Calculated properties

We ran r2SCAN+rVV10 on HfO2 (polar orthorhombic, Pca2_1) co-doped with Al on 6.25% and Gd on 6.25% of cation sites, with charge-compensating vacancies on 3.12% of the O sublattice (stress-free, one quasi-random Hf28Al2Gd2O62 cell) (remark: the polar phase is strongly distorted) and found that its density is 9.933 g/cm³ and its effective polar phonon frequency is 252 cm-1. We ran PBEsol on Ni3Al in amorphous form (melt-quenched, begun with parallel moments) (remark: a learned potential made the glass) and found that its density is 7.47 g/cm³ and its volume change from the Pm-3m crystal with as many atoms (uncertain by 0.5 points or more) is 4.0 %. When polar orthorhombic (Pca21) ZrO2 with Y on 12.5% of the cation sites, Si on 6.25% of the cation sites and compensating vacancies on 3.12% of the O sites (stress-free, one quasi-random Zr26Y4Si2O62 cell) is calculated with r2SCAN+rVV10, the density is 5.727 g/cm³ and the effective polar phonon frequency is 260 cm-1. We ran r2SCAN+rVV10 on lanthanum and molybdenum co-doped tetragonal-phase Hf0.5Zr0.5O2 (P42/nmc), at 12.5% and 6.25% of cation sites, respectively (stress-free, one quasi-random Hf13Zr13La4Mo2O64 cell) (remark: the tetragonal cell is distorted, and is tetragonal only on average) and found that its density is 7.775 g/cm³ and its effective polar phonon frequency is 225 cm-1. When polar orthorhombic (Pca21) HfO2 with Ce on 12.5% of the cation sites ((001) film at -2% biaxial strain, one quasi-random Hf28Ce4O64 cell) is calculated with r2SCAN+rVV10, the density is 10.271 g/cm³ and the effective polar phonon frequency is 310 cm-1. We ran PBEsol on W randomly substituted for Ni in NiSi (Pnma, orthorhombic) (6.2 per 100 lattice sites, or 12% of the Ni sites) (remark: a cell changed shape, which a film might not allow) and found that its density is 6.92 g/cm³ and its volume change from the perfect crystal with as many sites (uncertain by 0.5 points or more) is 3.8 %. When Pt randomly substituted for Ir in Ir (Fm-3m, cubic) (5.8 per 100 lattice sites) is calculated with PBEsol, the density is 22.6 g/cm³ and the volume change from the perfect crystal with as many sites (uncertain by 0.5 points or more) is 0.4 %. When Ni randomly substituted for Ta in Ta (Im-3m, cubic) (12.0 per 100 lattice sites) is calculated with PBEsol, the density is 16.5 g/cm³ and the volume change from the perfect crystal with as many sites (uncertain by 0.5 points or more) is -4.7 %.